At the HISS level, the (010) surface of YWN3 (Pmc21) (17.7 Å film) (remark: doubtful: it includes the strain energy of another functional's geometry) shows a γ_surf of 1.12 J m⁻².